Simulation summary

Q: What does HSE06 + spin-orbit coupling give for holes in Sr2ZnBiP in P21/m?
A: The thermoelectric power at 300 K and a carrier density of 1e+18 cm⁻³ is 304 μV/K, the thermoelectric power at 300 K and a carrier density of 1e+19 cm⁻³ is 134 μV/K and the thermoelectric power at 300 K and a carrier density of 1e+20 cm⁻³ is 44 μV/K.

Task: estimate the HSE06 + spin-orbit coupling result for Fe(C4H4N8)(SCN)2·2H2O in P-1, No. 2 (remark: The electrons are so heavy that they may hop rather than move in bands, which the calculation assumes).
Answer: number density of carriers of each sign without doping at 900 K 1.9e+16 per cm³

Task: estimate the r²SCAN+rVV10 and r²SCAN result for Ag2ZnSnTe4 in I-4.
Answer: average ion-clamped dielectric constant 11.21

Q: What does r²SCAN+rVV10 give for layered double perovskite Cs4Bi2CdCl12?
A: The energy above the convex hull is 0.0 meV per atom, the E_coh is 3.15 eV atom⁻¹, the ρ is 4.08 g/cm3 and the ΔE_f with SOC is -1.771 eV atom⁻¹.

Task: estimate the DFT (r2SCAN) result for Ga4GeS7 in Pc, No. 7.
Answer: static relative permittivity 11.2

Task: estimate the r²SCAN+U result for NiSn(BO3)2 in R-3, No. 148.
Answer: energy above the convex hull 0.0 meV per atom, ρ 5.17 g/cm3 and ΔE_f with SOC -2.201 eV atom⁻¹

Task: estimate the DFT (r2SCAN) result for B19 WIr in Pmma.
Answer: √⟨u²⟩ per Cartesian component for W at 298 K 0.049 Å and √⟨u²⟩ per Cartesian component for Ir at 298 K 0.047 Å

Q: What does DFT (r2SCAN) give for hexagonal nickel selenide in P63/mmc, No. 194 (T = 600 K)?
A: The 3rd-order/2nd-order force ratio in percent for thermal displacements with classical statistics is 28, the 4ph percentage of the scattering rate of heat-carrying modes is 23 and the wave-like tunneling share of κ_L in percent is 8.

Q: What does DFT (r2SCAN) give for Ca2YW2O8(AsO4) in I41/a, No. 88?
A: The sum of the 0 K compliance matrix elements S11 and S12 is 4.45 1/TPa, the compliance coefficient S13 (0 K) is -1.92 1/TPa and the compliance coefficient S33 (0 K) is 8.13 1/TPa.

Q: What does r²SCAN+rVV10 and r²SCAN give for Sb2O2(SO4) in P21212, No. 18?
A: The wavenumber of the most intense infrared band is 1106 cm-1, the highest infrared intensity among the vibrational modes is 1351 km/mol, the total infrared intensity is 7779 km/mol and the highest polar longitudinal optical phonon frequency is 1187 cm-1.

Task: estimate the HSE06 + spin-orbit coupling result for HgCd2Se2S in Cmc21.
Answer: thermopower S (undoped, a direction, 600 K) -746 μV/K, thermopower S (undoped, a direction, 900 K) -490 μV/K, intrinsic S_bb(600 K) -733 μV/K, intrinsic S_bb(900 K) -485 μV/K, thermoelectric power of the undoped crystal parallel to the c axis at 600 K -784 μV/K and thermoelectric power of the undoped crystal parallel to the c axis at 900 K -516 μV/K

Task: estimate the r²SCAN + spin-orbit coupling result for positive charge carriers (holes) in hafnium trisulfide (HfS3) in P21/m, No. 11.
Answer: thermoelectric power at 600 K and a carrier density of 1e+18 cm⁻³ 703 μV/K, thermoelectric power at 600 K and a carrier density of 1e+19 cm⁻³ 505 μV/K, thermoelectric power at 600 K and a carrier density of 1e+20 cm⁻³ 310 μV/K and thermoelectric power at 600 K and a carrier density of 1e+21 cm⁻³ 138 μV/K